With r2SCAN+U, we obtain for Ca5Mn5O24Sr3Ti3 in P1 a saturation magnetization of 0.080 T. With r2SCAN, we obtain for Hf2FeRh in P4/mmm a saturation magnetization of 0.15 T and a spin polarization of the density of states at the Fermi level of 45 %. Calculations on Sc3VNi12 in P4/mmm with r2SCAN yield a saturation magnetization of 0.062 T and a spin polarization of the density of states at the Fermi level of -75 %. Calculations on ZrFe10B3 in Fm-3m with r2SCAN yield a saturation magnetization of 1.72 T and a spin polarization of the density of states at the Fermi level of -41 %.